Simulation summary

With r²SCAN on rescaled RPBE geometries, we obtain for H trapped at a vacancy in Fe (Im-3m) (ferromagnetic, H next to 5 Fe) (remark: this functional tends to overestimate metals' moments) an Eb of interstitial H to the vacancy (no ZPE, Eb > 0 for attraction) of 0.45 eV and a ZPE-corrected binding energy Eb between interstitial H and the vacancy (RPBE ZPE, positive when binding is favourable) of 0.54 eV.
With r2SCAN, we obtain for an extra Al atom in amorphous Y2O3 (charge +1, mean over cells' lowest sites) (remark: a learned potential made the glass; charge or spin leaves the guest in some cells) a net Bader charge of Al of 2.00 e and a net magnetic moment (spin) of 0 μ_B.
With r²SCAN + T-matrix and Boltzmann transport, we obtain for nitrogen-site fluorine in wurtzite GaN (neutral, F relaxed off the site, like an interstitial beside a vacancy, 1e20 defects/cm³, averaged over directions) (remark: this method missed its lab check; rough, as an atom is too loosely held to be harmonic) a lattice thermal conductivity suppression (1 − κL/κL,0) at 300 K of 68 % and a defect-induced thermal resistivity at 300 K of 9.0 m K/kW.
With transition-state theory on CCSD(T)//PBE0-D3(BJ), we obtain for the gas-phase reaction AlMe2(StBu) → AlMe2(SH) + Me2C=CH2 (remark: not checked against measurements) a log10 of the high-pressure-limit rate constant in s⁻¹ at 200 °C of -12.4, a log10 of the high-pressure-limit rate constant in s⁻¹ at 300 °C of -7.7 and a log10 of the high-pressure-limit rate constant in s⁻¹ at 400 °C of -4.5.
Calculations on the band of the antisymmetric C-F stretch of CF bonded to C and two F (mixed with the skeletal bend at C bonded to C and three F; the lower in wavenumber of 2 such; one mode per cell) at the reacting site after the step OH* + CF3COOH → O2CCF3* + H2O on HfO₂(1̄11) (monoclinic, hydroxylated, terminal OH 2.3/nm², bridging OH 2.3/nm²) (1.3 nm² cell) with r²SCAN+rVV10 (remark: the product may have lower forms) yield a mean length of the bonds involved in the stretch of 1.348 Å, a Cartesian harmonic force constant k coupling the two atoms along their bond of 23.7 eV/Å² and a weight of the assigned motion in the band of 73 %.
With scalar-relativistic ωB97M-V, we obtain for the Cr + Cs system (two neutral atoms in free space) (lowest electronic state found, relative to the separate atoms) (remark: not checked against measurements) an E_int at R = 2.2 Å of 1.546 eV, an E_int at R = 2.4 Å of 0.475 eV, an E_int at R = 2.6 Å of -0.151 eV, an E_int at R = 2.8 Å of -0.535 eV and an E_int at R = 3 Å of -0.766 eV.
Calculations on the substitutional Ti-Ti pair on Ru sites in Ru (P6₃/mmc) (96-site supercell, 4.19 Å apart, on lattice sites 4.27 Å apart, sharing 3 host neighbours) with PBEsol on rescaled r²SCAN geometries (remark: the same calculation in r2SCAN missed its lab check on indium's pairs in Cu and Ag) yield a pair binding energy (positive when binding is favorable) of -0.182 eV.
Calculations on the gas-phase electron-impact dissociative ionization e + GeH₃(SH) → GeH₃⁺ + SH + 2e with ωB97M-V//ωB97X-D3(BJ) (remark: not checked against measurements) yield a thermochemical onset at 0 K of 11.18 eV.